ωB97M-V//ωB97X-D3(BJ) predicts that the gas-phase dissociative ionization e⁻ + dmap → (CH3)2NCH2C(O)CH3⁺ + H + 2 e⁻ (parent molecule: 1-dimethylamino-2-propoxyl radical) (remark: not checked against measurements) has a thermochemical onset at 0 K of 8.24 eV.
ωB97M-V//ωB97X-D3(BJ) predicts that dissociative ionization of gaseous MgBr(OH) by electron impact to give MgBr + OH⁺ + 2 e⁻ (remark: not checked against measurements) has a thermochemical onset at 0 K of 17.62 eV.